Simulation summary

crystal  space group  system  functional  remark  result
rhombohedral Pd2S3  R-3  -  PBEsol  -  DOS near EF (about ±0.2 eV) 0.416 states/eV per atom
Ru9Ni  P-6m2  -2.4% biaxial strain in the (0001) plane  r2SCAN  -  atomic volume 12.9 Å3/atom
hexagonal Al3Ru  P6_3/mmc  -  HSE03  -  calculated band gap 0.00 eV
hexagonal ordered Mo0.5W0.5N  P-6m2  at 20 GPa  PBEsol  -  DOS near EF (about ±0.4 eV) 0.502 states/eV per atom
tetragonal ordered Cs0.5K0.5AlPb  P4mm  -  PBEsol  -  calculated band gap 0.00 eV
HfZrMn3Ge4  Fmm2  -  BEEF-vdW  -  net spin moment 0.56 Bohr magnetons per atom
tetragonal BNi4Pb  P4/mmm  -  LAK  -  DOS near EF (about ±0.2 eV) 0.576 states/eV per atom
tetragonal ordered Rb0.5K0.5Br0.5I0.5  P4/mmm  -  PBEsol  -  a-axis lattice constant 4.892 Å; cell parameter along the c axis 7.034 Å; crystal density 3.269 g/cm^3; average nearest-neighbour interatomic distance 3.459 Å; minimum first-shell coordination distance d_min of K 3.459 Å; longest K bond length in the first coordination shell 3.517 Å
tetragonal ErGa4Ti2  I4/mmm  +1.5% biaxial strain in the (001) plane, other dimensions held  PBEsol  doubtful  DOS near EF (about ±0.2 eV) 1.662 states/eV per atom; spin polarization around the Fermi energy -50.37 %
orthorhombic Ge2U  Cmmm  +1.5% biaxial strain in the (100) plane  PET-OMat-S (machine-learned potential)  -  E(ε) − E(0) 3.510 meV atom⁻¹; average in-plane normal stress (+ tensile, − compressive) 1.879 GPa
tetragonal Au2BaMg2  I4/mmm  -  MACE-MPA-0 (machine-learned potential)  -  atomic volume 25.8 Å3/atom
PbGe2Br6  C2/m  -  HSE06+BSE  -  index of refraction n at a wavelength of 589 nm accounting for electron-hole attraction 2.114
monoclinic LuMnOTe2  C2/m  on the lattice of LaMnOTe2  PBEsol  -  DOS near EF (about ±0.2 eV) 0.263 states/eV per atom; spin polarization around the Fermi energy 32.90 %; highest spin moment of any atom 4.108 μB
monoclinic SSe2Y2  C2/m  -  PET-MAD-S 1.6 (machine-learned potential)  -  lowest optical-branch frequency at the BZ center (negative for an imaginary mode) 76.51 cm-1
Hf3Ta2SbN6  P3m1  -  HSE06  -  DOS near EF (about ±0.4 eV) 0.117 states/eV per atom
ScTa2Al4  I4/mmm  on the lattice of ScTa2Ga4  HISS+SOC  -  calculated band gap 0.00 eV